DFT results

r2SCAN+rVV10 run on one Cu atom on a free-standing 1H-MoSe2 sheet with an O impurity on one Se site of the upper surface (remark: this method missed its lab check) finished: binding energy at the most stable site, relative to the free atom (positive = bound) = 1.63 eV, formation energy at the most stable site, referenced to bulk Cu = 2.50 eV, most favorable site energy, adatom on the perfect sheet as reference = -0.01 eV
LAK on r2SCAN geometries run on non-crystalline InGaZnO4 formed by cooling at 270 kelvin per picosecond, O atom (bonded to 1 Ga and 3 Zn; 3.90 Å from the defect) at an O vacancy holding two H (charge 0; as two H on metals; the missing O was bonded to 2 In and 2 Ga; nearest metals Ga at 1.8 Å, In at 2.1 Å, Ga at 2.4 Å, In at 2.5 Å and In at 3.6 Å) (remark: such values missed their lab check; a learned potential made the glass) finished: ¹⁷O C_Q = 2.40 MHz
r2SCAN+rVV10 run on unsupported 5-cation-layer HfO2 (-111) slab cleaved from the monoclinic P21/c phase, at -1.5% biaxial strain, bare (remark: the same calculation in HSE06 missed its lab check; the k-mesh can miss a band edge) finished: mean bulk-based ionization potential (IP) of the top and bottom surfaces = 7.44 eV
rev-vdW-DF2//r2SCAN+rVV10 run on bare silicon (001) wafer surface, 2×1 reconstructed, reaction PH3(g) → PH2* + H* (dissociative adsorption) at neighbouring atoms of two dimers in one row (bare Si and bare Si), 2.36 nm² cell (remark: not checked against measurements; the path was followed in a higher electronic state) finished: energy change on going from the separated reactants to the product = -1.84 eV
r2SCAN meta-GGA run on TiAl [#123], C bound to the Ti vacancy, C next to 2 Al and 3 Ti (remark: run without spin, though r2SCAN would give the crystal moments) finished: d_min(C-Al) = 2.01 Å, d_min(C-Ti) = 2.02 Å, C–vacancy distance (vacancy on the nearest ideal Ti site) = 1.87 Å
GGA-PBEsol run on hexagonal GaN, interstitial Ni diffusion, path: the lowest for long-range travel within one plane, charge +2 (remark: a rival form or path lies close; the supercell may bias an open shell's anisotropy; not checked against measurements) finished: ΔP_min, lowest principal value of the transition-state elastic dipole tensor less the orientational average of the ground-state one (P > 0 for expansion) = 3.2 eV, ΔP2 (ΔP1 ≤ ΔP2 ≤ ΔP3), principal values of the saddle-point elastic dipole minus the orientation-averaged ground-state dipole, positive = expansive = 5.9 eV, largest eigenvalue of ΔPij = Pij(saddle) − ⟨Pij(ground state)⟩ averaged over orientations (positive for lattice expansion) = 16.0 eV
HSE06+D3(BJ)//r2SCAN+rVV10 run on 6-atom Mo cluster on clean beta-phase Si3N4(0001), lowest form found, unreacted with the surface (remark: the same calculation in r2SCAN+rVV10 missed its lab check; the program warned about an electronic state; the surface is metastable, as it has a lower form; the flat form isn't level) finished: cluster binding energy per atom vs. separated adatoms on the surface (positive = bound) = -0.32 eV, energy released per atom on forming the adsorbed cluster from free gas-phase atoms (positive if exothermic) = 4.93 eV, splitting energy into 4-atom + 2-atom adsorbed clusters = -1.21 eV
r2SCAN + T-matrix and Boltzmann transport run on diamond (C), Fe interstitial, charge -2, no free-carrier scattering, 1e20 defects/cm³ (remark: this method missed its lab check on dopants that give free carriers) finished: phonon heat conductivity at a temperature of 200 K = 785 W/(m K), phonon heat conductivity at a temperature of 400 K = 332 W/(m K), phonon heat conductivity at a temperature of 600 K = 288 W/(m K)
rev-vdW-DF2//r2SCAN+rVV10 run on bare In0.5Ga0.5As(110), etch step *InF2 + HF(g) → *InF2-F + H (on 1 As) (HF splitting its H-F bond; once the site has reacted with 2 HF), 1.46 nm² cell (remark: not checked against measurements; the alloy is an ordered stand-in) finished: energy change from the separated reactants to the product = -0.60 eV
GGA-PBEsol run on fcc Ni, Ru–vacancy pair, in the lowest form on its migration path (remark: a rival form or path lies close; the same calculation in RPBE missed its lab check) finished: V_rel = 0.3 Å^3
ωB97X-D3(BJ) run on gas-phase abstraction Co(tmeda)Cl2 + H → Co(CH3N(CH3)CH2CHN(CH3)CH3)Cl2 + H2, tmeda: tetramethylethylenediamine (remark: spin-contaminated) finished: q_Hirshfeld(Co) in product 1 = 0.24 e
r2SCAN meta-GGA run on Ir [#225], C-O pair, with C interstitial and O substituting off-center for Ir,, 108-site supercell, 1.30 Å apart, sharing no host neighbours, C beside 4 Ir, O beside 8 Ir finished: displacement of O from the ideal lattice site = 0.35 Å
PBE0-D3(BJ) on r2SCAN+rVV10 geometries run on non-crystalline Hf2Si2O5N2, reaction Hf-O + H2O → Hf-OH + H-O of one molecule with one Hf-O bond, lowest found in a search over such bonds (remark: the same calculation in r2SCAN+rVV10 missed its lab check on reaction energies; a learned potential made the glass; the search is unsure in glasses with a metal; the attacked bond doesn't fully break) finished: reaction energy relative to the gas-phase molecule and the pristine glass (negative = exothermic) = -2.24 eV
HSE06 on r2SCAN+rVV10 geometries run on Hf0.5Zr0.5O2 in the antipolar Pbca structure with a cation-site Ti doping level of 37.5%, stress-free, one quasi-random Ti12Hf10Zr10O64 cell (remark: not checked against measurements) finished: E − E_mono = 104.3 meV per formula unit
ωB97M-V//r2SCAN+rVV10 run on α-cristobalite SiO2(101) surface with 4.9 Cl atoms per nm², reaction BuSH → SBu* + H* (by S-H scission, opening one of the surface's Si-O bonds; BuSH = butanethiol), 1.63 nm² cell (remark: not checked against measurements) finished: reaction energy with the products still adsorbed, referenced to the separated reactants = 0.94 eV
ωB97M-V/SMD//B3LYP-D4 run on Si(SiH3)2(OH)-SiH3 + HO2⁻ reaction in water (Si–Si bond oxidation, silicon cluster model), no further explicit waters, etchant at 1 mol/L, multistep oxidation (remark: this method missed its lab check; with so few waters the separated reactants lie too high, so the etchant seems too reactive) finished: Δ‡G at 25 °C (greatest increase from the reactants or any preceding local minimum) = 38.2 kJ/mol, per-bond log10 TST rate (rate in s⁻¹) for 1 M etchant at T = 25 °C = 6.1
r2SCAN meta-GGA run on amorphous gallium-zinc oxide (1:2 Ga:Zn), O atom (bonded to 1 Ga and 3 Zn; 2.92 Å from the defect) at an O vacancy (charge 0; the missing O was bonded to 2 Ga and 1 Zn; nearest metals Ga at 1.6 Å, Ga at 1.6 Å, Zn at 2.9 Å, Zn at 3.4 Å and Zn at 3.4 Å) (remark: such values missed their lab check; a learned potential made the glass; includes a lasting rearrangement of the glass) finished: ¹⁷O C_Q = 2.51 MHz, asymmetry parameter of the nuclear quadrupole interaction = 0.78
DFT-LDA run on rock salt AlN with B on 16.7% of the cation sites, stress-free, one quasi-random Al40B8N48 cell (remark: the same calculation in r2SCAN+rVV10 missed its lab check) finished: total energy difference with respect to the wurtzite phase = 366.2 meV per formula unit
DFT-LDA run on monoclinic Hf0.5Zr0.5O2 (P21/c) alloyed with Ga and Ta at 12.5% and 12.5% of the metal sites, respectively, stress-free, one quasi-random Hf12Zr12Ga4Ta4O64 cell (remark: not checked against measurements) finished: energy difference from the polar Pca2_1 phase, E − E(Pca2_1) = -47.0 meV per formula unit
r2SCAN+rVV10//rev-vdW-DF2 run on HBr_ads → Br_ads + H_ads step on Si-terminated TiSi2(111) with the C54 structure (remark: the same calculation in rev-vdW-DF2 missed its lab check; the saddle is mainly another motion than the bond's breaking) finished: forward barrier Ea,fwd, referenced to the adsorbed reactant = 0.00 eV, transition-state energy relative to the gas-phase reactant = -0.26 eV
RPBE ΔSCF on r2SCAN+rVV10 geometries run on uncovered (0001) face of ruthenium, surface Ru atom (bonded to 9 Ru, and to N of the adsorbate; 0.1 Å above the adsorbate-free surface's top heavy atom) beside intact adsorbed Hf(NEtMe)4, coverage 0.63 per nm² (remark: its lab check passed, but had no case like this) finished: binding energy of the Ru 3d5/2 photoemission line (zero at the Fermi level, calibrated using one measured line) = 279.77 eV, ΔEB(Ru 3d5/2) relative to the substrate line = -0.22 eV
r2SCAN (VASP) run on Au [Fm-3m], Au vacancy at the intrinsic stacking fault on (111) (remark: not checked against measurements) finished: E_seg at the site nearest the fault plane, negative for binding = 0.058 eV, segregation energy at the lowest-energy site near the fault (negative = bound) = 0.006 eV
PBE0-D3(BJ)//ωB97X-D3(BJ) run on e + BBr3 → Br + BBr2+ + 2e (dissociative ionization, gas phase) (remark: not checked against measurements) finished: 0 K thermochemical limit for the reaction = 11.41 eV
B3LYP-D4/C-PCM run on second transition state in the aqueous oxidation of the Si-Ge bond of Si(GeH3)3-GeH3 (a cluster model of SiGe) by H2O2, 3 further explicit waters, etchant at 1 mol/L, multistep oxidation; at this point: Ge-O forms, Si-Ge breaks and O-O breaks finished: silicon–germanium separation along the bond to the leaving group = 2.464 Å, imaginary frequency (absolute value) = 398 1/cm
B3LYP-D4/C-PCM with no outer waters run on [ZrCl(OH)3(H2O)2] (solvent: water), distorted octahedral, singlet finished: highest harmonic frequency = 3842 1/cm
r2SCAN meta-GGA run on amorphous InGaZnO_x (In/Ga/Zn molar ratio 3/1/1), Ga atom (with a share of the trapped electrons; neighbours O at 1.92, 1.94 and 2.04 Å; nearest metal In at 2.76 Å; 1.43 Å from the defect) at an O vacancy holding one H (charge -1; as H on metal; the missing O was bonded to 3 In and 1 Ga; nearest metals Ga at 1.4 Å, In at 2.0 Å, In at 2.5 Å, In at 3.6 Å and Ga at 3.9 Å) (remark: such values missed their lab check; a learned potential made the glass; metals trap two of the electrons, and in HSE06 such forms are almost never as stable as charge +1; the sign means little, as η is near 1) finished: ⁷¹Ga NMR quadrupolar coupling parameter C_Q = 23.9 MHz, asymmetry parameter of the nuclear quadrupole interaction = 0.86
CCSD(T) with measured sublimation enthalpies and rev-vdW-DF2's formation energy of the solid run on the reaction MoF6(g) + 7/2 SiH3N(CH3)2(g) → MoSi2(s) + 3/2 SiF4(g) + 7/2 CH3NCH2(g) + 7 H2(g) finished: reaction enthalpy at 298 K = -6.50 eV
r2SCAN meta-GGA run on AlN [#186], a-type threading dislocation, Burgers vector 1/3⟨11-20⟩, line along [0001], glide plane (1-100), core structure: 5/7 ring, dipole array with cores 18 Å apart (remark: not checked against measurements; microscopy shows another core structure) finished: minimum Al-N bond length in the core = 1.81 Å, d_max(Al–N) at the core = 2.05 Å, Al-Al bond length at the dislocation core = 2.28 Å, N-N bond length at the dislocation core = 1.61 Å
ωB97M-V//PBE0-D3(BJ) run on the gas-phase reaction CoF2 + H2 → CoHF + HF (remark: not checked against measurements; the saddle lies below the separated products; oxidative addition wasn't searched) finished: single-step enthalpy barrier at 298 K from separated reactants = 92.5 kJ/mol, single-step activation free energy from separated reactants at 298 K and 1 bar = 119 kJ/mol, single-step activation free energy from separated reactants at 500 K and 1 bar = 138 kJ/mol, single-step activation free energy from separated reactants at 700 K and 1 bar = 159 kJ/mol
DLPNO-CCSD(T)/CBS//B3LYP-D4 plus ωB97M-V/SMD solvation run on water-induced Si–Ge bond scission in aqueous SiH(GeH3)(OH)-GeH3 (a molecular model of SiGe), 3 further explicit waters, in pure water, direct path with no adduct (remark: this method missed its lab check; ωB97M-V's barriers for Ge and SiGe are far above those from measured etch rates) finished: Δ‡G at 25 °C (greatest increase from the reactants or any preceding local minimum) = 94.6 kJ/mol, log10 of the pseudo-first-order Eyring rate constant per bond in s⁻¹ at 25 °C in pure water = -3.8
r2SCAN meta-GGA run on heavily niobium-doped β-Ga2O3 (C2/m) with dopants occupying 4.17% of the gallium sites (1.6×10²¹ atoms/cm³), periodic array of neutral dopants, site beside 6 O, at the undoped r2SCAN lattice, site symmetry m (remark: not checked against measurements) finished: mean normal strain (εxx + εyy + εzz)/3 on freeing the cell = 0.528 %, lattice strain along a if the cell were freed = 0.454 %, lattice strain along b if the cell were freed = 0.718 %, lattice strain normal to a and b if the cell were freed = 0.411 %, linear lattice dilation per unit dopant density = 3.33 Å^3, calculated change in Eg due only to the lattice strain from the dopants = -0.124 eV
CCSD(T)//ωB97X-D3(BJ) run on Ag(allyl)(g) → Ag(g) + allyl(g) (remark: not checked against measurements) finished: bond cleavage energy at 0 K = 1.33 eV